DFT results

According to HSE, the hafnium tin oxide Hf3SnO8 (P2) has a calculated least direct gap of 5.65 eV, a density of 8.90 g/cm³ and an energy above competing phases of 31 meV/atom.